Compound & Symmetry & Case & Theory & Remark & Result \\
\hline
trigonal sodium bismuth telluride (Na5Bi6Te12) & P-3m1 & - & r2SCAN+rVV10 & - & net magnetic moment 0.00 μB per atom \\
monoclinic EuBO3 & P2_1/c & - & DFT (r2SCAN) & - & mean surface energy of the equilibrium shape 0.69 J/m²; share of the equilibrium shape on its main form of face 60 %; flatness of the equilibrium shape 1.37; elongation of the equilibrium shape 1.12; sphericity of the equilibrium shape 0.80; formation energy of a 5 nm particle -2.909 eV per atom \\
cubic cadmium scandium telluride (CdSc2Te4) & Fd-3m & interstitial Cu atom (Cu_i) & r2SCAN+rVV10 & may include the filling of a band & binding energy of one added Cu atom -0.63 eV \\
Ba2La8Al2As2O3 & I4/mmm & - & r2SCAN+rVV10 & - & net magnetic moment 0.00 μB per atom \\
cubic Tb3SbSe3 & I4_132 & - & r2SCAN+rVV10 & - & volume 29.6 Å³ per atom \\
triclinic RbTl3Ca8CoTa10NbO39 & P1 & - & DFT (r2SCAN) & - & formation energy -2.96 eV per atom \\
LiCdTeCl & I212121 & S on Cl's site & the study of a defect (r2SCAN+rVV10, against HSE06's band edges, with one trapped carrier's self-interaction removed) & - & defect's formation energy in mid-gap, under the growth that favours it -0.23 eV \\
half-Heusler MgPdSb (110) surface & - & sites: 1 & RPA, on RPBE's structures & - & adsorption energy of H in the RPA 0.01 eV; adsorption energy of CO in the RPA -0.58 eV; adsorption energy of H less that of CO in the RPA 0.59 eV \\
triclinic NaLi2Ga4SbTe6 & P1 & - & DFT (r2SCAN) & - & net magnetic moment 0.00 μB per atom \\
orthorhombic holmium erbium boride (HoErB8) & Cmmm & - & r2SCAN+rVV10 & - & density 7.01 g/cm³; energy above competing phases 0 meV/atom; states at Fermi level 0.10 per eV per atom \\
Na3LiMo6Se8 & P1 & - & DFT (r2SCAN) & - & bulk modulus 48 GPa \\
hexagonal Hf2Zr2NbC4N & P6_3/mmc & - & DFT (r2SCAN) & - & density 9.41 g/cm³; energy above competing phases 3 meV/atom; cohesive energy 7.76 eV/atom; states at Fermi level 0.20 per eV per atom \\